First-principles data

With r²SCAN, we obtain for La2Cu4ZnAl3 (P-4m2, No. 115) a density of 6.05 g/cm³.

With r²SCAN, we obtain for CrNi2Pt3 (Cmmm, No. 65) a density of 15.5 g/cm³.

Calculations on La6CoZn2 (P-62m, No. 189) with r²SCAN yield a density of 6.67 g/cm³.

Calculations on Ag2Si2O5 (Pbcn, No. 60) with r²SCAN yield a density of 4.63 g/cm³.

With r2SCAN+rVV10, we obtain for BaAgTe2Se4 (I-42m, No. 121) a density of 5.99 g/cm³.

Calculations on CaLa12Co6 (Im-3, No. 204) with r²SCAN yield a density of 6.17 g/cm³.

With r2SCAN+rVV10, we obtain for CdSe (P42/mnm) a density of 5.33 g/cm³. Experimentally, CdSe (P63mc) has a density of 5.66 g/cm³.

With r²SCAN, we obtain for GdPt4In (F-43m, No. 216) a density of 15.9 g/cm³.

With r²SCAN, we obtain for C14 Laves phase YTc2 a density of 8.60 g/cm³.

Calculations on Ba2CuSi2O7 (C2/c, No. 15) with r²SCAN yield a density of 4.67 g/cm³.

With r²SCAN, we obtain for Fe5Co (Cmmm, No. 65) a density of 8.10 g/cm³.

With r2SCAN+U, we obtain for MnTiF6 (Fm-3m, No. 225) a density of 2.87 g/cm³. Measurements on MnTiF6 (VF3 type, R-3c) find a density of 3.09 g/cm³ (powder, X-ray density).

Calculations on LaCu3O4 (Pm-3n, No. 223) with r²SCAN yield a density of 6.89 g/cm³.

Calculations on La2Rh3PdGe4 (P-4m2) with r²SCAN (remark: elastically unstable) yield a density of 8.67 g/cm³.

Calculations on Ag5(BF4)F4 (I-4, No. 82) with r²SCAN yield a density of 5.68 g/cm³.

Calculations on Rb3ScCl6 (Fm-3m, No. 225) with r2SCAN+rVV10 yield a density of 2.59 g/cm³.